Calculated properties

Formula & Symmetry & Theory & Cell volume per atom [Å³ per atom] \\
\hline
Ba$_{4}$MnO$_{5}$ & Pmmn & r²SCAN & 19.2 \\